DFT results

When a 2D sheet of gamma-InSe (R3m) (3-layer) is calculated with HSE06@PBE, the calculated minimum direct band gap is 1.463 eV. In the lab, bulk InSe (rhombohedral, R3m) shows a smallest direct gap of 1.35 eV. We ran DFT-r2SCAN on a sulfur dopant on a chlorine site ($\mathrm{S_{Cl}}$) in a sheet of ordered VCl$_{1.5}$Br$_{1.5}$ (16.7% S substitution) and found that its total spin magnetic moment of the cell is 7 μB and its largest on-site spin moment is 1.740 μB.